Computed values

Q: What does PBEsol on HSE06 geometries give for Tc on Ti's site in rutile TiO2 in P42/mnm (charge -1, spin 1, about D2h symmetry, nucleus: Tc with 6 O at 2.00 to 2.05 Å, part of the defect and with the most spin) (remark: transition-metal guests' couplings missed their lab check; the orbital term is left out, and may be large)?
A: The isotropic ⁹⁹Tc hyperfine coupling a is -240 MHz and the ⁹⁹Tc dipolar hyperfine constant b (A∥ = a + 2b) is 50.9 MHz.